With DD-RSH-CAM, we obtain for interstitial Au in beta-Si3N4 (remark: a lower state may be missing; spin-orbit coupling matters here, and is left out; less sure for a partly filled d or f shell; a charge may not be stable; the carriers may be the host's own; this method missed its lab check) a charge-state transition level (2+/+) referenced to the VBM of 0.07 eV and a charge-state transition level (2+/+) under the CBM of 6.82 eV.
With r2SCAN with HSE06 band edges, we obtain for substitutional Cu on the Pb site in tetragonal PbTiO3 [P4mm] (remark: less sure for a partly filled d or f shell; the host's gap is unsure; this method missed its lab check) a charge-state transition level (+/0) referenced to the VBM of 0.67 eV, a charge-state transition level (+/0) under the CBM of 2.39 eV, a charge-state transition level (0/−) referenced to the VBM of 2.15 eV and a charge-state transition level (0/−) under the CBM of 0.90 eV.
With HSE06, we obtain for substitutional Ta on the Ge site in cristobalite-like GeSe2 [I-42d] (remark: spin-orbit coupling matters here, and is left out; less sure for a partly filled d or f shell; the host's gap may be too narrow; this method missed its lab check) a charge-state transition level (+/0) referenced to the VBM of 1.10 eV and a charge-state transition level (+/0) under the CBM of 1.37 eV.
Calculations on gallium atom replacing tungsten in a free-standing 2H-WSe2 monolayer with r2SCAN+rVV10+SOC (remark: such values missed their lab check) yield a charge-state transition level (−/2−) referenced to the VBM of 1.56 eV, a charge-state transition level (−/2−) under the CBM of -0.14 eV and a (-1/-2) charge transition level relative to the vacuum level of -3.53 eV.
Calculations on interstitial C in gamma-InSe [R3m] with r2SCAN+rVV10 with HSE06 band edges (remark: a lower state may be missing; a charge may not be stable) yield a charge-state transition level (+/0) referenced to the VBM of 0.09 eV and a charge-state transition level (+/0) under the CBM of 1.07 eV.
Calculations on substitutional Rh on the Al site in alpha-Al2O3 (spin state with total moment 2 μB for defect charge -2 and 1 μB for defect charge -3) with r²SCAN (remark: one charge is never the lowest (negative U); this method missed its lab check) yield a charge-state transition level (2−/3−) referenced to the VBM of 7.15 eV and a charge-state transition level (2−/3−) under the CBM of 0.00 eV.
With DD-r2SCAN, we obtain for a Si interstitial in 4H-SiC [P63mc] (spin state with total moment 1 μB for defect charge -1 and 0 μB for defect charge -2) (remark: one charge is never the lowest (negative U)) a charge-state transition level (−/2−) referenced to the VBM of 3.06 eV and a charge-state transition level (−/2−) under the CBM of 0.44 eV.
With G0W0@r2SCAN + r2SCAN relaxation energies, we obtain for substitutional Ru on the Ti site in cubic SrTiO3 [Pm-3m] (remark: not converged with the cell's size; less sure for a partly filled d or f shell; a charge may not be stable; the host's gap is unsure; a doubtful quasiparticle; not checked against measurements) a charge-state transition level (4+/3+) referenced to the VBM of 0.48 eV.
Calculations on Ta on Al's site in wurtzite AlN [P63mc] (in its lowest form at each charge) with HSE06 (remark: not checked against measurements) yield a charge-state transition level (+/0) referenced to the VBM of 4.02 eV, a dε(+1/0)/dP, referenced to the VBM of 5 meV/GPa and a pressure coefficient of EC − ε(+1/0) of 39 meV/GPa.
Calculations on a vacancy of P in free-standing monolayer phosphorene with r2SCAN+rVV10+SOC (remark: such values missed their lab check) yield a charge-state transition level (0/−) referenced to the VBM of 0.77 eV, a charge-state transition level (0/−) under the CBM of 0.26 eV and a (0/-1) charge transition level relative to the vacuum level of -4.42 eV.
With HSE06, we obtain for interstitial Ru in h-BN (remark: a lower state may be missing; less sure for a partly filled d or f shell; the host's gap may be too narrow; this method missed its lab check) a charge-state transition level (−/2−) referenced to the VBM of 5.04 eV and a charge-state transition level (−/2−) under the CBM of 0.47 eV.
Calculations on substitutional P on the F site in tetragonal MgF2 with G0W0@r2SCAN + r2SCAN relaxation energies (remark: an unsure finite-size correction; the host's gap may be too narrow; not converged with the cell's size; not checked against measurements) yield a charge-state transition level (4+/3+) referenced to the VBM of 4.42 eV, a charge-state transition level (3+/2+) referenced to the VBM of 5.16 eV and a charge-state transition level (2+/+) referenced to the VBM of 6.60 eV.
Calculations on substitutional La on the Si site in zircon-type ZrSiO4 with HSE06 (remark: less sure for a partly filled d or f shell; the host's gap may be too narrow; not checked against measurements) yield a charge-state transition level (+/−) referenced to the VBM of 2.07 eV and a charge-state transition level (+/−) under the CBM of 4.38 eV.
Calculations on substitutional Sr on the Hf site in monoclinic HfO2 (μ_tot(q = 0) = 0 μB, μ_tot(q = -1) = 1 μB, q = -1 in a metastable atomic configuration) with r²SCAN (remark: one charge is never the lowest (negative U); this method missed its lab check) yield a charge-state transition level (0/−) referenced to the VBM of 0.56 eV and a charge-state transition level (0/−) under the CBM of 4.03 eV.
Calculations on substitutional Sb on the Sr site in Aurivillius-phase SrBi2Ta2O9 [Cmc21] with HSE06 (remark: the host's gap is unsure) yield a charge-state transition level (3+/+) referenced to the VBM of 1.35 eV and a charge-state transition level (3+/+) under the CBM of 2.43 eV.
Calculations on interstitial F in ZnInGaO4 [R3m] with r2SCAN with HSE06 band edges + a polaron self-interaction correction (remark: a lower state may be missing; the host's gap may be too narrow) yield a charge-state transition level (0/−) referenced to the VBM of 1.04 eV and a charge-state transition level (0/−) under the CBM of 1.99 eV.
Calculations on a single interstitial Zn atom in a-ZrO2 (mean of per-cell minimum-energy sites) with r²SCAN (remark: not checked against measurements; a learned potential made the glass; charge or spin leaves the guest in some cells; a charge between them is left out, as it didn't stay on the guest) yield a charge-state transition level (2+/0) referenced to the VBM of 3.38 eV.
Calculations on interstitial nitrogen within the layer of free-standing single-layer 2H-MoTe2 with rev-vdW-DF2 (remark: the same atoms are lower as another defect; such values missed their lab check) yield a charge-state transition level (+/0) referenced to the VBM of 0.22 eV, a charge-state transition level (+/0) under the CBM of 0.89 eV and a (+1/0) charge transition level relative to the vacuum level of -4.86 eV.
Calculations on a pair made of a Mg monovacancy and substitutional Li on the Mg site in magnesium oxide MgO [Fm-3m] (minimum-energy configuration at every charge state) with HSEsol (remark: the pair may not be bound; not checked against measurements) yield a charge-state transition level (−/2−) referenced to the VBM of 1.29 eV, a dε(-1/-2)/dP, referenced to the VBM of 15 meV/GPa and a pressure coefficient of EC − ε(-1/-2) of 48 meV/GPa.
Calculations on substitutional Cr on the Si site in sinoite (Si2ON2) with r2SCAN with HSE06 band edges (remark: less sure for a partly filled d or f shell; a charge may not be stable; an unsure finite-size correction; the carriers may be the host's own; the host's gap may be too narrow; this method missed its lab check) yield a charge-state transition level (2−/3−) referenced to the VBM of 6.33 eV, a charge-state transition level (2−/3−) under the CBM of 0.28 eV, a charge-state transition level (3−/4−) referenced to the VBM of 6.44 eV and a charge-state transition level (3−/4−) under the CBM of 0.17 eV.
With r2SCAN with HSE06 band edges, we obtain for substitutional Ga on the Ba site in rhombohedral BaTiO3 (remark: the host's gap is unsure; this method missed its lab check) a charge-state transition level (+/−) referenced to the VBM of 2.85 eV and a charge-state transition level (+/−) under the CBM of 1.11 eV.
With HSE06, we obtain for substitutional Au on the Zr site in monoclinic ZrO2 (minimum-energy configuration at every charge state) (remark: not checked against measurements) a charge-state transition level (2+/+) referenced to the VBM of 0.35 eV, a dε(+2/+1)/dP, referenced to the VBM of -6 meV/GPa and a pressure coefficient of EC − ε(+2/+1) of 3 meV/GPa.
Calculations on substitutional Li on the Si site in ordered Ge0.25Si0.75 [P-4m2] (chemically ordered alloy, 2g lattice site, coordination shell of 2 Si and 2 Ge with mean radius 2.38 Å) with r2SCAN with HSE06 band edges (remark: a charge may not be stable; this method missed its lab check) yield a charge-state transition level (0/−) referenced to the VBM of 0.67 eV, a charge-state transition level (0/−) under the CBM of 0.25 eV, a charge-state transition level (−/2−) referenced to the VBM of 0.77 eV and a charge-state transition level (−/2−) under the CBM of 0.15 eV.
Calculations on free-standing puckered SnS ML with P at one S site with r2SCAN+rVV10 (remark: such values missed their lab check) yield a charge-state transition level (+/0) referenced to the VBM of 0.24 eV, a charge-state transition level (+/0) under the CBM of 1.63 eV, a (+1/0) charge transition level relative to the vacuum level of -4.71 eV, a charge-state transition level (0/−) referenced to the VBM of 0.53 eV, a charge-state transition level (0/−) under the CBM of 1.34 eV and a (0/-1) charge transition level relative to the vacuum level of -4.42 eV.
With HSE06, we obtain for W on Hf's site in HfZrO4 [Pc] (net spin 1 μB at charge +1 and 2 μB at charge 0) a charge-state transition level (+/0) referenced to the VBM of 3.45 eV and a charge-state transition level (+/0) under the CBM of 2.17 eV.
With r2SCAN+rVV10, we obtain for an adatom of H on free-standing monolayer GaS (remark: the same atoms are lower as another defect; such values missed their lab check) a charge-state transition level (+/−) referenced to the VBM of 1.80 eV, a charge-state transition level (+/−) under the CBM of 1.01 eV and a (+1/-1) charge transition level relative to the vacuum level of -4.69 eV.
With r²SCAN, we obtain for a pair made of an O monovacancy and substitutional F on the O site in low quartz (SiO2) (minimum-energy configuration at every charge state) (remark: not checked against measurements) a charge-state transition level (+/0) referenced to the VBM of 4.08 eV, a dε(+1/0)/dP, referenced to the VBM of 87 meV/GPa and a pressure coefficient of EC − ε(+1/0) of 6 meV/GPa.
Calculations on the O-site N dopant in amorphous InGaZnO (In/Ga/Zn = 3/1/2) (O site, defect-free cell: d(O–Zn) = 1.93, 2.22 Å, d(O–In) = 2.17, 2.26 Å) with HSE06 (remark: a learned potential made the glass; not checked against measurements, and a related check on crystals missed; one site in one model) yield a charge-state transition level (+/−) referenced to the VBM of 1.58 eV.
With dielectric-dependent range-separated hybrid r2SCAN, we obtain for a V atom occupying the tungsten site next to adsorbed atomic hydrogen in a single 2H-WS2 layer in vacuum (remark: the same atoms are lower as another defect; a charge is only barely stable; such values missed their lab check) a charge-state transition level (+/0) referenced to the VBM of 0.09 eV, a charge-state transition level (+/0) under the CBM of 2.84 eV and a (+1/0) charge transition level relative to the vacuum level of -6.34 eV.
Calculations on substitutional Si on the Ge site in rutile GeO2 with r2SCAN with HSE06 band edges + a polaron self-interaction correction (remark: may be too deep; the host's gap may be too narrow) yield a charge-state transition level (+/0) referenced to the VBM of 0.22 eV and a charge-state transition level (+/0) under the CBM of 3.53 eV.
With HSE06, we obtain for the Se adatom on free-standing monolayer SnSe (puckered) (remark: one charge is never the lowest in HSE06 (negative U); such values missed their lab check) a charge-state transition level (0/−) referenced to the VBM of 1.13 eV, a charge-state transition level (0/−) under the CBM of 0.47 eV, a (0/-1) charge transition level relative to the vacuum level of -3.64 eV, a charge-state transition level (−/2−) referenced to the VBM of 1.04 eV, a charge-state transition level (−/2−) under the CBM of 0.56 eV and a (-1/-2) charge transition level relative to the vacuum level of -3.73 eV.
With HSE06, we obtain for W on an outer site of N in free-standing monolayer WSi2N4 (remark: such values missed their lab check) a charge-state transition level (0/−) referenced to the VBM of 1.71 eV, a charge-state transition level (0/−) under the CBM of 0.92 eV and a (0/-1) charge transition level relative to the vacuum level of -3.77 eV.